Co(HO₂)₃(H₂O)₃⁻ (aq), octahedral, quartet, ligand bound by 3 O, protonated at O ×3; ligand, in any protonation state: peroxide by B3LYP-D4/C-PCM with no outer waters → highest harmonic vibrational frequency 3811 cm-1
H interstitial near the amorphous HfO₂/amorphous In₃GaZn₂O₈ interface, depth of 3.6 Å in amorphous In₃GaZn₂O₈ from interface 2, 1 O neighbor(s) in charge state +1, 1 Ga and 1 In neighbor(s) in charge state -1 by HISS (remark: one site in one model; one charge is only metastable; the glass itself may hold the carrier; its depth differs with its charge; the same calculation in HSE06 missed its lab check) → defect level (+1/-1) above EV of a-In₃GaZn₂O₈ 3.91 eV
romarchite (SnO), Sc_Sn by r2SCAN+rVV10 → net atomic charge of Sc from Bader analysis, defect charge state +1 2.01 e
diamond cubic Si (Fd-3m), Rh_Si, charge 0, spin 1/2, about C3v symmetry, nucleus: Si with 4 Si at 2.35 to 2.36 Å, 6.06 Å from the atom with the most spin, mean of 3 alike by r2SCAN on HSE06 geometries (remark: sensitive to the k-mesh) → net unpaired spin inside the atomic Voronoi polyhedron 0.040 electrons
amorphous indium zinc oxide with an atomic In:Zn ratio of 1:1, In atom (bonded to 5 O; 3.46 Å from the defect) at an O vacancy holding one H (charge +1; as H on metal; the missing O was bonded to 3 In and 1 Zn; nearest metals Zn at 2.0 Å, In at 2.2 Å, In at 2.2 Å, In at 2.7 Å and Zn at 3.3 Å) by LAK on r2SCAN geometries (remark: such values missed their lab check, which had only other elements; a learned potential made the glass) → quadrupole coupling constant C_Q of ¹¹⁵In 227 MHz
N dopant at the O site of amorphous Ga-Zn-O with cation ratio Ga:Zn = 2:1, at the oxygen site bound to gallium at 1.83 and 1.94 Å and to zinc at 2.09 Å before defect formation by DD-PBE0 (remark: a learned potential made the glass; not checked against measurements, and a related check on crystals missed; one site in one model; includes a lasting rearrangement of the glass) → transition level (+/-) below Ec 2.17 eV, transition level (+/-) above Ev 2.49 eV
NiCl₂ (10-14), reaction Ni* + SMe2(g) → Ni(SMe2)* at a top Ni atom (originally bonded to 5 Cl), simulation cell with a 1.44 nm² cross-section parallel to the surface by r2SCAN+rVV10 (remark: not checked against measurements) → reaction energy ΔE for taking up the ligand -1.20 eV
β-Si₃N₄(0001) functionalized with NH₂ at 6.0/nm² and NH at 6.0/nm², band of the antisymmetric N-H stretch of hydrogen-bonded NH2 bonded to Si (the higher in wavenumber of 2 such; one mode per cell) at the reacting site after the step N-MoF5* + N2H4 → N-MoF4(NHNH2)* + HF (earlier: MoF6 binds at N-H and loses F as HF; one surface proton had also moved), cell covering 1.5 square nanometres by rev-vdW-DF2 (remark: the product may have lower forms) → bond length averaged over the stretching bonds 1.015 angstrom
anatase TiO2 (I41/amd), As on Ti's site by DFT (r2SCAN) → As–O nearest-neighbour bond length for charge +1 1.83 angstrom, displacement of As from the lattice site in charge state +1 0.00 angstrom
amorphous phase of In-Ga-Zn-O with 1:2:1 cation stoichiometry, In atom (bonded to 6 O; 3.89 Å from the defect) at interstitial H (charge -1; as a hydroxyl; nearest metals Zn at 2.3 Å, Zn at 2.4 Å, Ga at 2.5 Å, In at 2.7 Å and In at 3.0 Å) by DFT (r2SCAN) (remark: not checked against measurements; a learned potential made the glass; metals trap two of the electrons, and in HSE06 such forms are almost never as stable as charge +1; without the cell's charged background, about 0.2 eV higher per unit of positive charge; with the core hole its sign may differ) → initial-state ΔBE(In 1s) vs. the In mean in the defect-free film -0.01 eV, initial-state chemical shift of the In 1s XPS binding energy from the same atom's defect-free value -0.06 eV
InGaZnO₄ (amorphous, quench rate = 3 K/ps), O atom (bonded to 1 In, 1 Ga and 2 Zn; 3.09 Å from the defect) at an O vacancy holding one H (charge +1; as H on metal; the missing O was bonded to 1 Ga and 3 Zn; nearest metals Ga at 1.8 Å, Zn at 1.9 Å, Zn at 2.9 Å, Zn at 3.1 Å and Ga at 3.3 Å) by DFT (r2SCAN) (remark: not checked against measurements; a learned potential made the glass; includes a lasting rearrangement of the glass; without the cell's charged background, about 0.2 eV higher per unit of positive charge; with the core hole its sign may differ) → initial-state ΔBE(O 1s) vs. the O mean in the defect-free film 0.37 eV, initial-state chemical shift of the O 1s XPS binding energy from the same atom's defect-free value -0.15 eV
Cu monomer on a monolayer of Ag strained pseudomorphically to Ru(0001) by r2SCAN+rVV10 (remark: the added element's arrangement is assumed) → minimum adatom–Ag distance at the TS of the lowest-barrier hop 2.47 angstrom, vertical distance above the clean surface's outermost atom at the saddle of the minimum-barrier hop 1.96 angstrom, QTAIM (Bader) charge at the saddle point of the lowest-barrier hop 0.09 e, absolute Hirshfeld spin moment of the adatom at the saddle point of the easiest hop 0.00 μB
free-standing (100) slab of nonpolar orthorhombic (Pbcn) HfO₂ with 6 cation layers, Miller indices referred to a 4.9 × 5.7 × 5.2 Å cell, under +1.5% biaxial strain, clean surfaces by r2SCAN+rVV10 (remark: not checked against measurements) → layer-averaged cation Bader charge (cation layer 1 from the surface, mean of top and bottom) 2.54 e, layer-averaged cation Bader charge (cation layer 2 from the surface, mean of top and bottom) 2.66 e, layer-averaged cation Bader charge (cation layer 3 from the surface, mean of top and bottom) 2.67 e
the aqueous cleavage of the Ge-O bond of Ge(OGeH3)(OH)2-OGeH3 (a cluster model of GeO2) by HF, 3 further explicit waters, etchant at 1 mol/L, associative path by r2SCAN-D4/SMD//B3LYP-D4 (remark: this method missed its lab check) → product-complex free energy at 25 °C, referenced to the free reactants 9.2 kJ mol⁻¹
amorphous SiO₂ (low density), reaction Si-O + HF → Si-F + H-O of one molecule with one Si-O bond, for one 1.61 Å Si–O bond chosen for its low-energy transition state, attacked Si coordinated by 4 O, leaving O by 2 Si, Si–O–Si angle 125° by r2SCAN on r2SCAN+rVV10 geometries (remark: not checked against measurements; the glass is a bond-switching model) → ΔE(free molecule + empty glass → pre-reaction complex) -0.18 eV
single H atom interacting with a free-standing graphene sheet with one C vacancy, TS geometry for crossing the membrane by rev-vdW-DF2 on r2SCAN+rVV10 geometries (remark: the spin state depends on the k-mesh) → net spin moment 0.00 μB